rev-vdW-DF2//r2SCAN+rVV10 gives the reaction HCl(g) → Cl(surface) + 1/2 H2(g) on initially clean Al(111) after adsorption of 10.9 Cl atoms per nm² (0.83 nm² cell) (remark: r2SCAN+rVV10 missed its lab check; a rebuilt layer, which a real surface needn't reach) a mean energy of reaction for building up this coverage from zero of -1.34 eV. DD-PBE0 on HSE06 geometries predicts that a missing Ti atom (VTi) in anatase titania (I41/amd, no. 141) (charge -1, spin 1/2, about Cs symmetry, nucleus: O with 1 O at 1.31 Å and 1 Ti at 2.04 Å, part of the defect and with the most spin) (remark: this charge is never the stable one; the state is in doubt) has an isotropic ¹⁷O HFCC of -33.1 MHz, a ¹⁷O dipolar hyperfine coupling T (A∥ = a_iso + 2T) of -96.5 MHz and a site spin magnetisation (Voronoi-cell integration) of 0.554 electrons. RPBE on rescaled r2SCAN geometries gives a free-standing 0.48 nm thick (111) film of Au (Fm-3m) (2 atomic layers, 300 K, current along [10-1]) (remark: not checked against measurements) a ballistic conductance normalised to width of 5.96 G₀/nm, an area-specific ballistic conductance G_bal/A of 0.952 ×10¹⁵ S/m², a Sharvin conductance per unit area relative to the bulk value of 1.09 and a CRTA conductivity divided by the bulk value at identical τ of 1.05. PBE0-D3(BJ)//ωB97X-D3(BJ) gives the gas-phase dissociative electron attachment e⁻ + ZnH(OEt) → Zn(OEt) + H⁻ (remark: not checked against measurements) a thermochemical onset at 0 K of 2.72 eV. r2SCAN ΔSCF on r2SCAN+rVV10 geometries gives a Cl atom (bonded to 3 Rh of the surface) of reacted SiCl4 (split into Cl3Si (on Rh) and Cl (on Rh)) on uncovered (111) face of rhodium (coverage 1.01 per nm²) (remark: its lab check passed, but had no case like this; other products may be lower) a BE(Cl 2p3/2) relative to the Fermi edge with single-line experimental calibration of 198.63 eV. ωB97M-V//PBE0-D3(BJ) gives the gas-phase reaction Zr(NEtMe)4 + NH3 → Zr(NH2)(NEtMe)3 + HNEtMe (remark: not checked against measurements) a reaction enthalpy at 298 K of 0.3 kJ mol⁻¹, a Gibbs free energy change of the reaction at 298 K and 1 bar of -11 kJ mol⁻¹, a Gibbs free energy change of the reaction at 500 K and 1 bar of -21 kJ mol⁻¹ and a Gibbs free energy change of the reaction at 700 K and 1 bar of -32 kJ mol⁻¹. r2SCAN predicts that an O atom (bonded to 2 In and 1 Ga; to 3 In and 1 Ga without the defect; 1.79 Å from the defect) at an O vacancy (charge +2; the missing O was bonded to 3 In; nearest metals In at 2.3 Å, In at 2.5 Å, In at 2.6 Å, In at 2.6 Å and Ga at 3.5 Å) in amorphous In-Ga mixed oxide with a molar In-to-Ga ratio of 3:1 (remark: such values missed their lab check; a learned potential made the glass) has a ¹⁷O quadrupolar coupling constant C_Q of 6.14 MHz and an electric field gradient asymmetry parameter of 0.63. HSE06 (relaxed in HSE06) predicts that the N2 interstitial in amorphous In-Zn oxide with a cation ratio of In:Zn = 1:5 (at a site beside a void where it rests at charge 0 as an N2 molecule, with N bonded to Zn at 2.46 Å, and N bonded to Zn at 2.18 Å, Fermi level at the conduction band minimum, against N2 gas) (remark: a learned potential made the glass; not checked against measurements; without dispersion; one site in one model; includes a lasting rearrangement of the glass) has a formation energy at charge 0 of 1.94 eV. HSE06 predicts that the H–F complex (H_i–F_O) in rock-salt magnesia (in its lowest form at each charge) (remark: the pair may not be bound; not checked against measurements) has a (+2/0) charge transition level above the VBM at -1.5% hydrostatic volume change of 3.743 eV, a (+2/0) charge transition level above the VBM at +1.5% hydrostatic volume change of 3.696 eV, a charge transition level ε(+2/0) relative to the VBM at -2% biaxial strain in the (001) plane, most favorable defect orientation of 3.698 eV, a charge transition level ε(+2/0) relative to the VBM at +2% biaxial strain in the (001) plane, most favorable defect orientation of 3.646 eV, a (+2/0) charge transition level above the VBM at -1% strain under uniaxial stress along [110], most favorable defect orientation of 3.688 eV and a (+2/0) charge transition level above the VBM at +1% strain under uniaxial stress along [110], most favorable defect orientation of 3.657 eV. r2SCAN+rVV10 predicts that a polar o-phase (Pca21) HfO2 (010) film with 6 layers of metal ions and vacuum on both sides (polar axis c, with 1 NH3 taken up on each face per 26 Å² cell) (remark: the same calculation in HSE06 missed its lab check; sensitive to the arrangement of H; the k-mesh can miss a band edge) has a bulk-referenced ionization potential (average of the two surfaces) of 5.79 eV. PBEsol on HSE06 geometries predicts that C replacing O (CO) in ordered Hf0.5Zr0.5O2 (Pc, no. 7) (polar orthorhombic phase, Hf and Zr in alternate (001) planes, charge +1, spin 1/2, on the O site with 2 Hf and 2 Zr at a mean 2.19 Å, about C1 symmetry, nucleus: Zr with 7 O at 2.04 to 2.27 Å, 4.52 Å from the atom with the most spin) (remark: this charge is never the stable one) has a quadrupolar coupling constant of ⁹¹Zr of -19.0 MHz and a site spin magnetisation (Voronoi-cell integration) of 0.007 electrons. scalar-relativistic r2SCAN predicts that a two-atom system of uncharged Au and Pb in free space (lowest electronic state found, relative to the separate atoms) (remark: not checked against measurements) has an interatomic potential energy U(r) at r = 0.45 Å of 8371.4 eV, an interatomic potential energy U(r) at r = 0.5 Å of 5839.2 eV, an interatomic potential energy U(r) at r = 0.6 Å of 3090.8 eV, an interatomic potential energy U(r) at r = 0.7 Å of 1757.9 eV, an interatomic potential energy U(r) at r = 0.8 Å of 1040.7 eV and an interatomic potential energy U(r) at r = 0.9 Å of 637.6 eV. r2SCAN ΔSCF on r2SCAN+rVV10 geometries predicts that a C atom (in CH3S; bonded to 3 H and S) of reacted MeSH (split into CH3S (on Zr) and H (on O)) on hydroxylated monoclinic ZrO2(-111) surface (4.5 bridging OH/nm²) (coverage 0.75 per nm²) (remark: its lab check passed, but had no case like this; other products may be lower) has a BE(C 1s) relative to E_vac of the surface prior to adsorption (single-line experimental calibration) of 289.46 eV. HSE06 predicts that the tetragonal polymorph of ZrO2 (P42/nmc) with 3.12% of its cation sites taken by Ga and 3.12% by Ta (stress-free, one quasi-random Zr30GaTaO64 cell) (remark: not checked against measurements) has a shortest pseudocubic lattice parameter of 5.068 angstrom, a pseudocubic lattice parameter bpc, with apc ≤ bpc ≤ cpc of 5.068 angstrom and a largest pseudocubic lattice parameter of 5.219 angstrom. transition-state theory on r2SCAN+rVV10 (no better than guessing on published processes) gives the initial uptake of tricarbonyl(trimethylenemethane)ruthenium after the inhibitor 3-hexyne (100 Pa; a full layer wherever it stays) on amorphous MoO3 surface (4.1 OH nm⁻²) representing the native oxide on Mo relative to the amorphous SiO2 surface (4.1 OH nm⁻²) (precursor at 10 Pa) (remark: this method missed its lab check on sticking probabilities; first steps on ideal surfaces, not a film's selectivity; one patch of a glass that a learned potential made; the reference surface relaxed to a lower form; the slab has a lower form; this approach missed its lab check on selectivity; uptake on oxidised Mo is rough) a lg of the uptake rate on surface-oxidised Mo relative to that on SiO2, at 150 °C of 2.5. r2SCAN gives an O atom (bonded to 1 Ga and 3 Zn; 2.92 Å from the defect) at interstitial H (charge -1; as H on metal; nearest metals Zn at 1.6 Å, Zn at 1.6 Å, Zn at 2.6 Å, Zn at 2.8 Å and Zn at 3.5 Å) in amorphous Ga-Zn mixed oxide with a molar Ga-to-Zn ratio of 1:2 (remark: not checked against measurements; a learned potential made the glass; usually not the lowest form at this charge; includes a lasting rearrangement of the glass; without the cell's charged background, about 0.2 eV higher per unit of positive charge; with the core hole its sign may differ) an initial-state O 1s core-level binding energy shift relative to the O average in the defect-free film of 0.10 eV and an initial-state oxygen 1s core-electron binding energy minus that of the same atom without the defect of 0.11 eV.